Calculations on Ti3BO (space group Pmn21, #31) with PBEsol yield an average volume per atom of 11.4 Å^3/atom.
With r2SCAN, we obtain for VBiO3 (space group R3c, #161) a shear modulus of 60 GPa and a Young's modulus of 155 GPa.
With r2SCAN, we obtain for Ba5Sr2O9 (space group I4/mmm, #139) an E_form of -2.53 eV per atom.
With PBEsol, we obtain for RuSc2Si2 (space group P4/mbm, #127) a net magnetization of 0.00 Bohr magnetons per atom.
With r2SCAN, we obtain for the (0001) facet of Sn3GaPd2 (space group R-3m, #166) a surface energy γ of 0.51 J/m^2.
Calculations on a neutral O vacancy in PdZrO4 (space group Cmmm) with r2SCAN yield a vacancy-induced Δμ_tot of 0.00 μ_B.
With r2SCAN, we obtain for Zr4Mn3Fe3CoRu (space group P3m1) (remark: the magnetic order is undecided) a largest site-resolved magnetic moment of 3.01 μ_B, a magnetisation μ_0M of 0.00 T, an abs(P(E_F)) of 0.00 % and a ferromagnetic stabilization energy relative to the lowest competing magnetic order of -1 meV per magnetic atom.
Calculations on GaBe2PN4 (space group Pmn21, #31) with r2SCAN yield a mass density of 4.22 g/cm³, a signed distance to the hull of all other phases (positive above) of -15 meV atom⁻¹ and a cohesion energy of 5.16 eV per atom.
With r2SCAN, we obtain for Mo3Al2MgPbO11 (space group P63mc, #186) an average volume per atom of 11.0 Å^3/atom.
Calculations on ordered Hf0.5Zr0.5SiO4 (space group I-4m2, #119) with G0W0 with spin-orbit coupling yield a theoretical band gap of 7.47 eV.
With r²SCAN+rVV10, we obtain for H2SiCO (space group P4/m, #83) an average volume per atom of 10.0 Å^3/atom.
Calculations on the (0001) facet of Ir5Si4 (space group R-3m, #166) with r2SCAN yield a vacuum work function of 5.53 eV.
With r2SCAN, we obtain for AlCoB (space group Cmcm, #63) a net magnetization of 0.00 Bohr magnetons per atom.
With r²SCAN+rVV10, we obtain for ScAg3Sb2S6 (space group R3, #146) an E_form of -0.58 eV per atom.
With DD-RSH-CAM with spin-orbit coupling, we obtain for SnGaInZnAs2P2 (space group P1, #1) a theoretical energy by which the lowest direct gap exceeds the band gap with the DD-RSH-CAM functional of 0.00 eV.
With r2SCAN, we obtain for Zr2N2Te (space group P63/mmc, #194) a compression modulus of 141 GPa.
Calculations on V10Ta3S25 (space group P-3m1, #164) with r2SCAN yield a shear modulus of 28 GPa and a Young's modulus of 67 GPa.
With r2SCAN, we obtain for the (104) facet of Tc2SmGe2 (space group I4/mmm, #139) a surface energy γ of 1.38 J/m^2.
Calculations on the (011) facet of Zn2PtTa4 (space group Cmmm, #65) with r2SCAN yield a surface energy γ of 2.37 J/m^2.
Calculations on GaTaAs (space group P4/nmm, #129) with PBEsol yield a shear modulus of 90 GPa and a Young's modulus of 227 GPa.
With r²SCAN+rVV10, we obtain for the (201) facet of IrSbTe (space group P213, #198) a surface energy γ of 1.56 J/m^2.
With r²SCAN+U, we obtain for Ti4PtO10 (space group P42/mnm, #136) an average volume per atom of 10.6 Å^3/atom.
Calculations on the point defect H_{i} in BiNb6Te (space group Pm-3, #200) with revTPSS yield a net spin moment change of the simulation cell after inserting one hydrogen atom of 0.00 μ_B.
Calculations on Ti12N (space group P-31m, #162) with r2SCAN yield a mass density of 4.62 g/cm³, a signed distance to the hull of all other phases (positive above) of 16 meV atom⁻¹, a cohesion energy of 5.00 eV per atom and a total DOS at the Fermi energy of 0.71 per eV per atom.